{"formula": "dissociative (e,2e) ionization of gas-phase Mo(CO) to Mo⁺ and neutral CO", "xc": "B2GP-PLYP-D3(BJ)//ωB97X-D3(BJ)", "remark": "not checked against measurements", "reaction threshold energy from thermochemistry at 0 K [eV]": 7.41}
{"formula": "NH⁺ formation from an isolated N2H2 molecule (e⁻ + N2H2 → NH + NH⁺ + 2e⁻)", "case": "parent molecule: diazene", "xc": "B2GP-PLYP-D3(BJ)//ωB97X-D3(BJ)", "remark": "this method's mean absolute error is over its lab check's limit; a ground state's spin is unsure", "reaction threshold energy from thermochemistry at 0 K [eV]": 18.56}
{"formula": "electron-impact ion-pair formation from gas-phase CHF3 giving CHF2⁺ and F⁻", "xc": "B2GP-PLYP-D3(BJ)//ωB97X-D3(BJ)", "remark": "not checked against measurements", "reaction threshold energy from thermochemistry at 0 K [eV]": 10.67}
{"formula": "gas-phase ion-pair formation e⁻ + AlF3(thf) → AlF2(thf)⁺ + F⁻ + e⁻", "case": "thf: tetrahydrofuran", "xc": "ωB97M-V//ωB97X-D3(BJ)", "remark": "not checked against measurements", "reaction threshold energy from thermochemistry at 0 K [eV]": 9.51}
{"formula": "gas-phase dissociative electron attachment e⁻ + WO(OMe) → WO⁻ + OCH3", "xc": "r²SCAN-D4//ωB97X-D3(BJ)", "remark": "not checked against measurements", "reaction threshold energy from thermochemistry at 0 K [eV]": 3.55}
{"formula": "fragmentation of an isolated TiCl(NH2)2 molecule into TiCl(NH2)⁻ and NH2 upon electron attachment", "xc": "PBE0-D3(BJ)//ωB97X-D3(BJ)", "remark": "not checked against measurements", "reaction threshold energy from thermochemistry at 0 K [eV]": 3.26}
{"formula": "gas-phase ion-pair formation e⁻ + SeHMe → SeH⁻ + CH3⁺ + e⁻", "xc": "PBE0-D3(BJ)//ωB97X-D3(BJ)", "remark": "not checked against measurements", "reaction threshold energy from thermochemistry at 0 K [eV]": 10.55}
{"formula": "the gas-phase dissociative electron attachment e⁻ + SiOF(OH) → SiO(OH) + F⁻", "xc": "B2GP-PLYP-D3(BJ)//ωB97X-D3(BJ)", "remark": "not checked against measurements", "reaction threshold energy from thermochemistry at 0 K [eV]": 2.91}
{"formula": "gas-phase dissociative ionization e⁻ + SnMeF3 → SnF3⁺ + CH3 + 2 e⁻", "xc": "CCSD(T)//ωB97X-D3(BJ)", "remark": "not checked against measurements", "reaction threshold energy from thermochemistry at 0 K [eV]": 13.22}
{"formula": "gas-phase dissociative ionization e⁻ + RhCp(CO)(NCMe) → Rh(CO)(NCMe) + Cp⁺ + 2 e⁻", "case": "NCMe: acetonitrile", "xc": "PBE0-D3(BJ)//ωB97X-D3(BJ)", "remark": "not checked against measurements", "reaction threshold energy from thermochemistry at 0 K [eV]": 11.21}
{"formula": "the gas-phase ion-pair formation e⁻ + MoCp2H → MoCpH⁺ + Cp⁻ + e⁻", "xc": "B2GP-PLYP-D3(BJ)//ωB97X-D3(BJ)", "remark": "not checked against measurements", "reaction threshold energy from thermochemistry at 0 K [eV]": 9.75}
{"formula": "dissociative electron attachment to gas-phase SiO(OH)2 yielding O⁻ and Si(OH)2", "xc": "PBE0-D3(BJ)//ωB97X-D3(BJ)", "remark": "not checked against measurements", "reaction threshold energy from thermochemistry at 0 K [eV]": 4.24}
{"formula": "the gas-phase ion-pair formation e⁻ + Ta(NtBu)(NH2)3 → Ta(NtBu)(NH2)2⁺ + NH2⁻ + e⁻", "xc": "r²SCAN-D4//ωB97X-D3(BJ)", "remark": "not checked against measurements", "reaction threshold energy from thermochemistry at 0 K [eV]": 9.98}
{"formula": "gas-phase ion-pair formation e⁻ + MoO2Cl(OMe) → MoO2(OMe)⁺ + Cl⁻ + e⁻", "xc": "ωB97M-V//ωB97X-D3(BJ)", "remark": "not checked against measurements", "reaction threshold energy from thermochemistry at 0 K [eV]": 9.32}
{"formula": "the gas-phase dissociative ionization e⁻ + Rh(SiH3)(CO)2 → Rh(SiH3)(CO)⁺ + CO + 2 e⁻", "xc": "PBE0-D3(BJ)//ωB97X-D3(BJ)", "remark": "not checked against measurements", "reaction threshold energy from thermochemistry at 0 K [eV]": 9.41}
{"formula": "electron-impact ion-pair formation from gas-phase ZrOI2 giving ZrI2⁺ and O⁻", "xc": "ωB97M-V//ωB97X-D3(BJ)", "remark": "not checked against measurements", "reaction threshold energy from thermochemistry at 0 K [eV]": 13.17}
{"formula": "the gas-phase ion-pair formation e⁻ + TiCl4(PH3) → TiCl3(PH3)⁺ + Cl⁻ + e⁻", "xc": "r²SCAN-D4//ωB97X-D3(BJ)", "remark": "not checked against measurements", "reaction threshold energy from thermochemistry at 0 K [eV]": 7.24}
{"formula": "gas-phase dissociative electron attachment e⁻ + ZrCl3(OPh) → ZrCl2(OPh) + Cl⁻", "xc": "r²SCAN-D4//ωB97X-D3(BJ)", "remark": "not checked against measurements", "reaction threshold energy from thermochemistry at 0 K [eV]": 1.44}
{"formula": "ZrF2Cl⁺ formation from gas-phase ZrF3Cl (e⁻ + ZrF3Cl → ZrF2Cl⁺ + F + 2e⁻)", "xc": "r²SCAN-D4//ωB97X-D3(BJ)", "remark": "not checked against measurements", "reaction threshold energy from thermochemistry at 0 K [eV]": 14.49}
{"formula": "gas-phase electron-impact dissociative ionization e + P(SH)3 → P(SH)2⁺ + SH + 2e", "xc": "ωB97M-V//ωB97X-D3(BJ)", "remark": "not checked against measurements", "reaction threshold energy from thermochemistry at 0 K [eV]": 9.91}
{"formula": "gas-phase dissociative ionization e⁻ + Ti(OMe) → Ti⁺ + OCH3 + 2 e⁻", "xc": "B2GP-PLYP-D3(BJ)//ωB97X-D3(BJ)", "remark": "not checked against measurements; a ground state's spin is unsure", "reaction threshold energy from thermochemistry at 0 K [eV]": 10.66}
{"formula": "the gas-phase dissociative ionization e⁻ + LaCl2Br → LaCl2⁺ + Br + 2 e⁻", "xc": "PBE0-D3(BJ)//ωB97X-D3(BJ)", "remark": "not checked against measurements", "reaction threshold energy from thermochemistry at 0 K [eV]": 10.56}
{"formula": "gas-phase ion-pair formation e⁻ + TaCl5(NCMe) → TaCl5⁻ + MeCN⁺ + e⁻", "case": "NCMe: acetonitrile", "xc": "B2GP-PLYP-D3(BJ)//ωB97X-D3(BJ)", "remark": "not checked against measurements", "reaction threshold energy from thermochemistry at 0 K [eV]": 10.54}
{"formula": "gas-phase ion-pair formation e⁻ + Zr(OEt)2 → Zr(OEt)⁺ + OEt⁻ + e⁻", "xc": "ωB97M-V//ωB97X-D3(BJ)", "remark": "not checked against measurements; a ground state's spin is unsure; spin-contaminated", "reaction threshold energy from thermochemistry at 0 K [eV]": 9.23}
{"formula": "gas-phase ion-pair formation e⁻ + Ru(C2Me2)(CO)3 → Ru(CO)3⁻ + MeC≡CMe⁺ + e⁻", "case": "C2Me2: 2-butyne", "xc": "r²SCAN-D4//ωB97X-D3(BJ)", "remark": "not checked against measurements", "reaction threshold energy from thermochemistry at 0 K [eV]": 9.04}
{"formula": "gas-phase dissociative ionization e⁻ + NEtMe2 → NMe2⁺ + C2H5 + 2 e⁻", "case": "parent molecule: ethyldimethylamine", "xc": "B2GP-PLYP-D3(BJ)//ωB97X-D3(BJ)", "remark": "this method's mean absolute error is over its lab check's limit; a ground state's spin is unsure; the ion is taken intact, though it has a lower isomer", "reaction threshold energy from thermochemistry at 0 K [eV]": 11.99}
{"formula": "the gas-phase ion-pair formation e⁻ + IrCp(SMe2) → Ir(SMe2)⁺ + Cp⁻ + e⁻", "xc": "PBE0-D3(BJ)//ωB97X-D3(BJ)", "remark": "not checked against measurements; a ground state's spin is unsure", "reaction threshold energy from thermochemistry at 0 K [eV]": 8.51}
{"formula": "electron-impact ion-pair formation of Sn⁺ and H⁻ from gas-phase SnH", "xc": "CCSD(T)//ωB97X-D3(BJ)", "remark": "not checked against measurements", "reaction threshold energy from thermochemistry at 0 K [eV]": 8.93}
{"formula": "H atom elimination from CoHF upon gas-phase electron capture to leave the CoF⁻ anion", "xc": "CCSD(T)//ωB97X-D3(BJ)", "remark": "not checked against measurements", "reaction threshold energy from thermochemistry at 0 K [eV]": 1.47}
{"formula": "the gas-phase ion-pair formation e⁻ + SiHF2I → SiHF2⁺ + I⁻ + e⁻", "xc": "CCSD(T)//ωB97X-D3(BJ)", "remark": "not checked against measurements", "reaction threshold energy from thermochemistry at 0 K [eV]": 8.73}
{"formula": "dissociative electron attachment to gas-phase IrH2Cl yielding H⁻ and IrHCl", "xc": "B2GP-PLYP-D3(BJ)//ωB97X-D3(BJ)", "remark": "not checked against measurements", "reaction threshold energy from thermochemistry at 0 K [eV]": 2.57}
{"formula": "gas-phase dissociative ionization e⁻ + ZrCpCl3 → ZrCpCl2 + Cl⁺ + 2 e⁻", "xc": "PBE0-D3(BJ)//ωB97X-D3(BJ)", "remark": "not checked against measurements", "reaction threshold energy from thermochemistry at 0 K [eV]": 17.65}